{"compound": "the (301)[010] symmetric tilt grain boundary in C11b MoSi2", "method": "RPBE", "remark": "not checked against measurements", "W_sep [J m⁻²]": 3.27}
{"compound": "the Σ99 (771)[1-10] symmetric tilt grain boundary in fcc Cu", "method": "GGA-PBEsol", "remark": "not checked against measurements", "W_sep [J m⁻²]": 3.13}
{"compound": "Σ57 (445)[1-10] symmetric tilt grain boundary in CsCl-type RuAl", "method": "GGA-PBEsol", "remark": "not checked against measurements", "W_sep [J m⁻²]": 4.39}
{"compound": "Σ59 (3 3 10)[1-10] symmetric tilt grain boundary in bcc Mo", "method": "r²SCAN", "remark": "not checked against measurements", "W_sep [J m⁻²]": 4.46}
{"compound": "Σ7 (321)[-111] symmetric tilt grain boundary in rock-salt ZrN", "method": "r²SCAN", "remark": "not checked against measurements", "W_sep [J m⁻²]": 2.70}
{"compound": "Σ3 (11-1)/(-1-15) asymmetric tilt boundary with a [1-10] tilt axis in diamond-structured C", "method": "r²SCAN", "remark": "not checked against measurements; a lower structure may exist; the boundary was relaxed in a higher electronic state", "W_sep [J m⁻²]": 7.33}
{"compound": "the Σ33 (441)[1-10] symmetric tilt grain boundary in rock-salt TiN", "method": "GGA-PBEsol", "remark": "not checked against measurements", "W_sep [J m⁻²]": 3.96}
{"compound": "Σ5 (430)/(100)[001] asymmetric tilt grain boundary in rock-salt MgO", "method": "HSE06", "remark": "not checked against measurements", "W_sep [J m⁻²]": 1.02}
{"compound": "the (111)[1-10] symmetric tilt grain boundary in β-Sn", "method": "RPBE", "remark": "not checked against measurements", "W_sep [J m⁻²]": 0.52}
{"compound": "Σ5 (001) twist grain boundary in fcc Rh", "method": "r²SCAN", "remark": "not checked against measurements", "W_sep [J m⁻²]": 4.09}
{"compound": "the Σ11 (332)[1-10] symmetric tilt grain boundary in fcc Ag", "method": "RPBE", "remark": "not checked against measurements", "W_sep [J m⁻²]": 0.87}
{"compound": "the C40 NbSi2(0001) / 6.7 Cl atoms per nm² / C40 NbSi2(0001) junction", "system": "listed from the bottom up, close-packed rows parallel", "method": "RPBE", "remark": "the same calculation in r2SCAN missed its lab check; an idealized interface; the parted faces rebuild", "work of separation at the weakest cut [J m⁻²]": 0.17}
{"compound": "Σ75 (7-51)[11-2] symmetric tilt grain boundary in fluorite NiSi2", "method": "r²SCAN", "remark": "not checked against measurements; a lower structure may exist; the cut leaves faces that lie above the crystal's plain ones; may depend on the cell's size", "W_sep [J m⁻²]": 1.79}
{"compound": "the Si-terminated fluorite CoSi2(111) / 3.3 O atoms per nm² / Si-terminated fluorite CoSi2(111) junction", "system": "listed from the bottom up, close-packed rows parallel, the two leads aligned", "method": "GGA-PBEsol", "remark": "the same calculation in r2SCAN missed its lab check; an idealized interface; a lower structure may exist", "work of separation at the weakest cut [J m⁻²]": 2.87}
{"compound": "Σ31 (651)[-111] symmetric tilt grain boundary in fcc Al", "method": "RPBE", "remark": "not checked against measurements", "W_sep [J m⁻²]": 1.41}
{"compound": "Σ11 (77-1)/(-5-57)[1-10] asymmetric tilt grain boundary in diamond-cubic Si", "method": "r²SCAN", "remark": "not checked against measurements; a lower structure may exist; may depend on the cell's size", "W_sep [J m⁻²]": 2.53}
{"compound": "(111) twin grain boundary in monoclinic ZrO2", "method": "HSE06", "remark": "not checked against measurements", "W_sep [J m⁻²]": 1.49}
{"compound": "the (11-24) twin boundary in WC-type TaN", "method": "GGA-PBEsol", "remark": "not checked against measurements", "W_sep [J m⁻²]": 4.18}
{"compound": "Σ49 (9-14)[11-2] symmetric tilt grain boundary in bcc W", "method": "r²SCAN", "remark": "not checked against measurements", "W_sep [J m⁻²]": 5.04}
{"compound": "the B20 CoSi(001) / 7.8 O atoms per nm² / B20 CoSi(001) junction", "system": "listed from the bottom up, close-packed rows parallel", "method": "RPBE", "remark": "the same calculation in r2SCAN missed its lab check; an idealized interface; the parted faces rebuild; a lower structure may exist", "work of separation at the weakest cut [J m⁻²]": 1.58}
{"compound": "hcp Ru(0001) / 7.2 O atoms per nm² / CsCl-type RuAl(110) junction", "system": "bottom-up, matched 15:8 in-plane cells, ≤ 2% lattice strain, aligned close-packed directions", "method": "r²SCAN", "remark": "this method missed its lab check; an idealized interface; the parted faces rebuild; a lower structure may exist", "work of separation at the weakest cut [J m⁻²]": 2.42}
{"compound": "Σ41 (910)[001] symmetric tilt grain boundary in bcc Ta", "method": "r²SCAN", "remark": "not checked against measurements; a lower structure may exist", "W_sep [J m⁻²]": 4.49}
{"compound": "CsCl-type RhAl Σ3 (441)/(225)[1-10] asymmetric tilt grain boundary", "method": "RPBE", "remark": "not checked against measurements", "W_sep [J m⁻²]": 2.46}
{"compound": "(021) twin grain boundary in monoclinic HfO2", "method": "r²SCAN", "remark": "not checked against measurements", "W_sep [J m⁻²]": 2.41}
{"compound": "junction of two fcc Ir(111) electrodes with 3.5 S atoms per nm² between them", "system": "from the lower lead upward, close-packed rows aligned, the leads mutually twinned", "method": "GGA-PBEsol", "remark": "the same calculation in r2SCAN missed its lab check; an idealized interface; the parted faces rebuild", "work of separation at the weakest cut [J m⁻²]": 3.77}
{"compound": "(10-13)[1-210] symmetric tilt grain boundary in hcp Ru", "method": "GGA-PBEsol", "remark": "not checked against measurements", "W_sep [J m⁻²]": 6.30}
{"compound": "Σ5 (430)/(100)[001] asymmetric tilt grain boundary in diamond-cubic Ge", "method": "HSE06", "remark": "not checked against measurements", "W_sep [J m⁻²]": 1.94}
{"compound": "θ-CuAl2(110) homojunction with Al/Al2 terminations and an interfacial F coverage of 3.3 atoms nm⁻²", "system": "bottom-to-top order, close-packed directions parallel", "method": "r²SCAN", "remark": "this method missed its lab check; an idealized interface", "work of separation at the weakest cut [J m⁻²]": 1.59}
{"compound": "TiC (B1) Σ3(110)/(114)[1-10] ATGB", "method": "r²SCAN", "remark": "not checked against measurements; may depend on the cell's size", "W_sep [J m⁻²]": 4.67}
{"compound": "(011) twin in C54-type TiSi2", "system": "a < b < c", "method": "GGA-PBEsol", "remark": "not checked against measurements", "W_sep [J m⁻²]": 4.16}
{"compound": "coincidence interface of RhAl(110) with O-terminated α-quartz SiO2(0001)", "system": "10:6 coincidence cell, rotation angle 0°, SiO2 strained by 0.9% and -1.1%", "method": "r²SCAN", "remark": "this method missed its lab check; an idealized interface; a lower structure may exist; the partner has distorted; the bare oxygen-rich face may have a lower form; its electronic or magnetic state is unsure", "work of separation, with each side retaining its own interfacial atoms [J m⁻²]": 5.13}
{"compound": "Σ83 (735)[11-2] symmetric tilt grain boundary in rock-salt TaC", "method": "r²SCAN", "remark": "not checked against measurements", "W_sep [J m⁻²]": 3.96}